First-principles data

* orthorhombic GaAl2P3 in C222, (010) plane strained biaxially by -3%: DFT (LDA) (remark: doubtful) electron effective mass 0.35 m_e
* monoclinic BiS2 in C2/m, (001) plane strained biaxially by +1%: PBE+D3 volume 25 Å³/atom